{"compound": "Au₅Ba₂Sb₂As", "space_group": "P4̄m2", "method": "DFT (LDA)", "remark": "doubtful: it includes the strain energy of another functional's geometry", "ΔHf [eV/atom]": -0.47}